{"formula": "rhombohedral ordered Ga0.625Al0.375As", "sg": "#160", "case": "R3m order with 25% unlike pairs", "xc": "SevenNet-l3i5 (machine-learned potential)", "energy relative to the R3m order with 38% unlike pairs [meV/atom]": 0.679}